Task: estimate the r2SCAN result for an O atom (bonded to 1 In, 1 Ga and 1 Zn at 1.82 to 2.05 Å) in amorphous InGaZnO4 of low density (4.75 g/cm³) (defect-free, quenched sample 3) (remark: such values missed their lab check; a learned potential made the glass).
Answer: ¹⁷O quadrupole coupling C_Q (eQV_zz/h) 4.95 MHz and η_Q 0.63